MoSSe, 2D form, -1% biaxial strain in its plane / SevenNet-0 (machine-learned potential) / strain energy per atom: 2.851 meV/atom / mean in-plane stress (σ_xx + σ_yy)/2 (negative in compression): -1.534 N/m
LiPt7 in Fm-3m, +0.8% uniaxial strain along [110] / PET-OMat-S (machine-learned potential) / strain energy per atom: 0.549 meV/atom / σ (uniaxial, tension positive): 1.419 GPa
IrPdSi₂ (iridium palladium silicide) in Pmn2₁, +3% biaxial strain in the (001) plane / PET-MAD-S 1.6 (machine-learned potential) / strain energy per atom: 22.77 meV/atom / mean biaxial stress (tension positive): 7.984 GPa
ZrTi3Se8 in P-4m2, -2% biaxial strain in the (100) plane / MACE-MPA-0 (machine-learned potential) / strain energy per atom: 3.430 meV/atom / mean biaxial stress (tension positive): -1.247 GPa